[ωB97M-V//ωB97X-D3(BJ)] reaction SiCl2(CH3)(N(CH3)2) + HCl → SiCl3N(CH3)2 + CH4 in the gas phase: ΔH_rxn at 298 K = -81.5 kJ/mol, Gibbs free energy of reaction at 100 °C and 1 bar = -78.2 kJ/mol, Gibbs free energy of reaction at 200 °C and 1 bar = -77.1 kJ/mol, Gibbs free energy of reaction at 300 °C and 1 bar = -75.7 kJ/mol, Gibbs free energy of reaction at 400 °C and 1 bar = -74.2 kJ/mol